Computed values

ZnCd2Hg3S3Te3 [Cm], (010) surface, 6.5 Å film / HSE06 / theoretical band gap 1.8 eV
WC-type MoP, (11-20)-oriented surface, 9.7 Å film / PBE / mean distance to the nearest neighbour 2.426 Å / distance between the film's outermost nuclei 8.386 Å / shortest distance between two atoms 2.375 Å
Ge2Bi3SbTe8 [Pm], ultrathin sheet, 2 layers / rev-vdW-DF2 / mean distance to the nearest neighbour 3.012 Å / height between the outermost atoms 24.85 Å / mean spacing of the layers 13.83 Å
NbTa2N3 [R32] / r2SCAN / energy of mixing from TaN and NbN in the P-6m2 structure -2.851 meV/atom
Ca3BN3 [P4/mmm], (110)-oriented surface, 5.0 Å film / HSE06@PBE / theoretical smallest direct gap 1.855 eV
Ge5CP6, ultrathin sheet / PBEsol (remark: doubtful) / electron affinity 5.1 eV
Mn4Sb3As [P-6m2] / PBEsol / density of states within about 0.4 eV of the Fermi level 0.682 states/eV per atom / spin polarisation near the Fermi level -15.81 % / largest spin moment on one atom 3.199 μB
In2CN [R-3m], neutral carbon vacancy, 28-atom cell, from the pure elements / PBE / formation energy -3.4 eV
Al2NP [R3m], (11-20) surface, 5.2 Å film / PBE+D3(BJ) / theoretical band gap 0.8 eV
GeMgSSe [Pmm2], Sb substituting for Ge, 1 in 8 / LDA (remark: doubtful: the k-points may have missed a band edge, or a crossing of bands) / theoretical widest gap near the Fermi level 0.241 eV
diamond-cubic Ge [Fd-3m], (001) surface, 4.3 Å film, hydrogen-capped / PBEsol / ionization energy 5.4 eV
B20 OsSi, (001)-oriented surface, 7.2 Å film / PBE / work function 4.9 eV